First-principles data

Compound & Symmetry & Case & Method & Result \\
\hline
hexagonal TlY2CsSe4(11-20) surface & P-6m2, hexagonal & t_film = 6.2 Å & SevenNet-l3i5 (machine-learned potential) & surface energy 0.51 J/m² \\
tetragonal Sn2Ru2LaCa & P4mm, tetragonal & Bi-for-Sn substitution (site 2 of 2), 1 out of 8 & DFT (PBEsol) & density of states within about 0.4 eV of the Fermi level 0.618 states/eV per atom \\
tetragonal Pt4Rh4Ru(100) surface & I4/mmm, tetragonal & t_film = 16.3 Å & r2SCAN meta-GGA & work function 4.80 eV \\
SrRhAs & P63/mmc & - & PET-OMat-S (machine-learned potential) & volume 23.8 Å³ per atom \\